Simulation summary

formula, case, method, remark, isotropic HFCC of ⁶⁷Zn [MHz], principal ⁶⁷Zn hyperfine coupling constant of smallest magnitude [MHz], principal ⁶⁷Zn HFCC (middle in magnitude) [MHz], ⁶⁷Zn hyperfine tensor eigenvalue of greatest magnitude [MHz]
low-density a-InGaZnO4 (ρ = 5.53 g/cm³), "Zn atom (neighbours O at 1.90, 1.94, 2.03 and 2.09 Å; nearest metal In at 2.92 Å; 4.38 Å from the defect) at an O vacancy holding one H (charge 0; as H on metal; the missing O was bonded to 2 In, 1 Ga and 1 Zn; nearest metals Zn at 1.6 Å, In at 2.1 Å, In at 2.7 Å, Ga at 3.2 Å and Zn at 3.5 Å)", r2SCAN, not checked against measurements; a learned potential made the glass; the isotropic part lacks core polarization; this form is never the stable one in HSE06, 6.8, 6.3, 6.3, 7.8